First-principles data

Task: estimate the DFT (PBEsol) result for CaBi2O4 (Fdd2).
Answer: average electron effective mass 0.45 m0

Task: estimate the HSE06+D3(BJ) result for a two-dimensional (2D) nanosheet of VHgO<sub>3</sub> (P-1) (layer count 2) (remark: doubtful).
Answer: average electron effective mass 1.23 m0

Task: estimate the DFT (PBEsol) result for SnSiGe<sub>2</sub>Se<sub>8</sub> (C2).
Answer: average electron effective mass 0.27 m0

Task: estimate the GLLB-SC result for CaPtH4 (#71).
Answer: average electron effective mass 0.30 m0

Q: What does DFT (PBEsol) give for Pt<sub>4</sub>Rb<sub>2</sub>Se<sub>3</sub>S<sub>3</sub> (P1)?
A: The average electron effective mass is 0.40 m0.

Q: What does HSE12+SOC give for a sheet of SbSeCl (R-3m) (1 layer)?
A: The average electron effective mass is 0.20 m0.

Q: What does DFT (LDA) give for PbMgS<sub>2</sub> (R-3m)?
A: The average electron effective mass is 0.29 m0.

Task: estimate the OFR2 result for Lu<sub>2</sub>YLaO<sub>6</sub> (Pmn2<sub>1</sub>) (remark: doubtful).
Answer: average electron effective mass 4.71 m0